Computed values

formula & system & theory & remark & α$_⊥$/(ε_0A) (electronic polarizability normalized by area A, slope of potential step vs. field) [Å] \\
\hline
AbbA BccB stacking configuration of a parallel GaSe bilayer & stacking listed bottom to top, anions in uppercase, under an out-of-plane electric field D/ε0, positive pointing up, fixed atomic positions & r2SCAN+rVV10 & not checked against measurements & 13.31 \\
3-layer InSe slab with the stacking sequence AbbA BccB CaaC & stacking listed bottom to top, anions in uppercase, under an out-of-plane electric field D/ε0, positive pointing up, fixed atomic positions & DFT (LDA) & not checked against measurements & 21.91 \\